Simulation summary

Q: What does r²SCAN + T-matrix and Boltzmann transport give for an interstitial W atom (W_i) in 4H-silicon carbide (4H structure with 1e20 cm⁻³ charge-neutral defects, mean over crystal directions) (remark: this method missed its lab check)?
A: The lattice thermal conductivity at 300 K (with only the defect's force-constant change, as if it had no mass) is 211 W/(m K).